First-principles data

Within PET-OMAD-S (machine-learned potential), AgCuSc2Se4 (I-42m) (-0.75% uniaxial strain along [001]) is found to have an average volume per atom of 24.9 Å3/atom.

tetragonal Ta3In (P4/mmm) was studied in HSE12s, where its θ_D from elastic constants equals 304.3 K.